Simulation summary

formula	symmetry	theory	result
CsAgBiBr6	C2	r2SCAN+rVV10	shortest Ag–Br bond length 2.60 Å; shortest Bi–Br bond length 2.77 Å; shortest Cs–Br bond length 3.53 Å
Rb3HIBr	C2/m	r2SCAN+rVV10	shortest Rb–H bond length 2.77 Å; shortest Rb–Br bond length 3.47 Å; shortest Rb–I bond length 3.63 Å